Computed values

1. Al₃Ga₄Sb₇ (R3m), neutral Ga antisite on the Sb site (site 7 of 7), 42-atom host supercell, chemical potentials taken from the elemental phases: WC (remark: doubtful: it includes the strain energy of another functional's geometry) defect formation enthalpy ΔHf 1.59 eV
2. ordered YSc₀.₅Al₀.₅N₂ (P2/m), neutral vacancy on the N sublattice (next to 1 Al, 2 Sc and 3 Y), 32-atom host supercell, chemical potentials taken from the elemental phases: MACE-MPA-0 (machine-learned potential) defect formation enthalpy ΔHf 2.90 eV
3. ordered Ge₀.₅Si₂.₅N₄ (Pm), neutral vacancy on the N sublattice (site 1 of 8), 28-atom host supercell, chemical potentials taken from the elemental phases: PBE (remark: doubtful) defect formation enthalpy ΔHf 5.07 eV
4. AgCuNiAl (F-43m), neutral Cu vacancy, 32-atom cell, from the pure elements: PET-MAD-S 1.6 (machine-learned potential) defect formation enthalpy ΔHf 0.64 eV